DFT results

r2SCAN+rVV10 run on amorphous SiO2 with 4.1 OH per nm², carrying the product of O-H* + Mo(C6H6)2 → O-Mo(C6H6)(C6H6·H)*, reaction Mo(C6H6)(C6H6·H)* + H2 → MoH(C6H6)* + C6H6·H2, A = 1.45 nm² per cell (remark: not checked against measurements; a lower path may exist; one patch of a glass that a learned potential made; the precursor's own reaction is doubtful; the saddle covers only part of the step; the slab has a lower form) finished: activation barrier from the adsorbed state = 0.93 eV, apparent activation energy relative to the separated reactants = 0.84 eV
HSE06 on r2SCAN geometries run on low-density amorphous structure of InGaZnO₄ at 5.53 grams per cubic centimetre, O vacancy (charge +1; the missing O was bonded to 2 In and 1 Ga; nearest metals Ga at 1.9 Å, In at 1.9 Å, In at 2.5 Å, Zn at 3.2 Å and In at 3.5 Å) (remark: not checked against measurements; a learned potential made the glass; this form is never the stable one in HSE06) finished: In, Ga and H hyperfine-induced ESR width (SD of the full spectrum about its centre) = 110.7 mT, square root of the second central moment of the full EPR spectrum due to In, Ga and H hyperfine interactions without the nucleus contributing most = 41.7 mT, spin PR (fraction of the ~170-atom supercell) = 0.049
r2SCAN meta-GGA run on (114)[1-10] symmetric tilt GB of C11b MoSi₂ with an interstitial H solute, 1 solute atom per 0.81 nm² (remark: not checked against measurements; the host has moments that may be an artifact; the fracture surfaces are metastable) finished: solute-induced change in the work of separation per solute atom in the Rice-Wang model, solute staying where cleavage leaves it (negative = embrittling) = -0.38 eV, change in work of separation per unit area (solute left in its as-cleaved position) = -0.07 J/m2, ΔEFS, interstitial solute from bulk MoSi₂ to the cleaved surface, solute not relocated after cleavage (negative if bound) = -1.27 eV
rev-vdW-DF2 run on OH adsorbed on the Si-terminated CoSi₂(111) surface (remark: this method missed its lab check) finished: ΔE_form (ref. H₂O(g) and H₂(g)) = -0.70 eV
one-shot HSE06 on r2SCAN+rVV10 orbitals and geometries run on a free-standing (0001) film of 8 cation layers cut from α (corundum, R-3c) Al2O3, indexed on a 4.8 × 4.8 × 13.0 Å cell, at -2% biaxial strain, bare (remark: this method missed its lab check; the k-mesh can miss a band edge) finished: ionisation potential from the bulk valence band maximum averaged over the two faces = 7.12 eV
vdW-DF2 run on atomic H adsorbed on W(110), with half a layer of O in threefold hollows (2×1), adsorbate surface density 0.88 × 10¹⁸ m⁻² finished: shortest interfacial H-W bond, adsorbate H to substrate W = 1.88 Å
r2SCAN meta-GGA run on amorphous indium gallium zinc oxide with an atomic ratio of In:Ga:Zn = 1:4:1, In atom (neighbours O at 2.10, 2.18, 2.32 and 2.35 Å; H at 2.04 Å; nearest metal Ga at 2.95 Å; 1.84 Å from the defect) at an O vacancy holding one H (charge 0; as H on metal; the missing O was bonded to 1 In, 1 Ga and 1 Zn; nearest metals Ga at 1.7 Å, In at 1.8 Å, Zn at 2.1 Å, Ga at 3.5 Å and Zn at 3.6 Å) (remark: not checked against measurements; a learned potential made the glass; it may ionize in a larger cell; this method's Ga and In couplings were 30 to 70% too small in two measured radicals; the isotropic part lacks core polarization; this form is never the stable one in HSE06) finished: a_iso(¹¹⁵In) = 1721 MHz, ¹¹⁵In hyperfine interaction along the principal axis of weakest coupling = 1663 MHz, ¹¹⁵In HFCC (intermediate-magnitude principal component) = 1674 MHz, principal value of A(¹¹⁵In) with the largest magnitude = 1825 MHz
harmonic transition-state theory on r2SCAN+rVV10//rev-vdW-DF2 run on reaction MoO₂Cl₂* + H* → MoO₂Cl* + HCl* on the Mo(110) surface (remark: the same calculation in rev-vdW-DF2 missed its lab check on barriers; probably too high; only an estimate, as no saddle converged) finished: log10(kf/s⁻¹) at 200 °C, per site at unit coverages = -13.4, log10(kf/s⁻¹) at 300 °C, per site at unit coverages = -8.4, log10(kf/s⁻¹) at 400 °C, per site at unit coverages = -4.9, 300 °C reverse rate constant per site at unit coverages, log10(k/s⁻¹) = 9.8
rev-vdW-DF2 run on reaction of adsorbed cyclo[C(CHCH)CCCHCH] with adsorbed O to adsorbed cyclo[C(CHC)CCCHCH] and OH on Ru(10-15) (remark: this method missed its lab check) finished: activation energy Ea (reference: reactants adsorbed separately) = 1.41 eV
RPBE//rev-vdW-DF2 run on CH₃CCC(CH₃)O adsorbed on the Al-terminated RuAl(100) surface (remark: the same calculation in rev-vdW-DF2 missed its lab check) finished: adsorbate binding energy (negative = attractive) = -1.91 eV, E_form (ref. CH₄(g), H₂O(g), H₂(g)) = 5.98 eV
RPBE on r2SCAN geometries run on TaC in Fm3̄m, C-site Mn, rich limits from the elemental reference phases or the onset of spontaneous vacancy formation, neglecting secondary compound phases (remark: not checked against measurements) finished: E_sol(Mn), Ta-rich, μ_Mn = E_bulk(Mn) = 4.52 eV, E_sol(Mn), C-rich, μ_Mn = E_bulk(Mn) = 4.93 eV
scalar-relativistic Hartree-Fock run on Si–W pair (neutral atoms, isolated), b = 0 trajectory on the lowest electronic state found, as a function of relative translational energy (remark: not checked against measurements; lacks spin-orbit coupling, which matters here) finished: distance of closest approach r0 at E = 1 eV = 1.980 Å, distance of closest approach r0 at E = 3 eV = 1.824 Å, distance of closest approach r0 at E = 10 eV = 1.583 Å, distance of closest approach r0 at E = 30 eV = 1.327 Å, distance of closest approach r0 at E = 100 eV = 1.048 Å